* trigonal HfLi2Br6 (space group P-31m, #162), two-dimensional (2D) nanosheet, 1 layer: HSE06+D3 ionization potential (IP) 8.1 eV
* monoclinic TiMn2S4(010) slab (space group Cm, #8), 4.8 Å film: HSE (remark: doubtful) ionization potential (IP) 5.7 eV
* orthorhombic yttrium monoaluminate (YAlO3) (space group Pnma, #62), (001) face, 5.2 Å film: BEEF-vdW ionization potential (IP) 5.9 eV
* monoclinic CuGe2P3(010) slab (space group Cc, #9), 17.0 Å film: HSE ionization potential (IP) 5.0 eV
* monoclinic PtVSe4 (space group C2/m, #12), two-dimensional (2D) nanosheet, 2 layers: BEEF-vdW ionization potential (IP) 5.2 eV
* monoclinic Zn2Cd3Te5(010) slab (space group Cm, #8), 8.9 Å film: BEEF-vdW ionization potential (IP) 5.5 eV
* CdMgS2, (010) thin film, about 13 Å thick, with Sn for the outermost Mg: GGA-PBEsol ionization potential (IP) 3.9 eV
* orthorhombic BaRbBr3(100) slab (space group Pmmn, #59), 12.2 Å film: r2SCAN+rVV10 ionization potential (IP) 5.7 eV